crystal & symmetry & system & method & hole conductivity effective mass (directional harmonic mean) [m₀] \\
\hline
Ga₆P₅As & P4̄m2 & uniaxially strained by +0.5% along [100] & GLLB-SC & 0.226 \\
TaNbV₂O₁₀ & Pm & - & DFT-PBE & 2.537 \\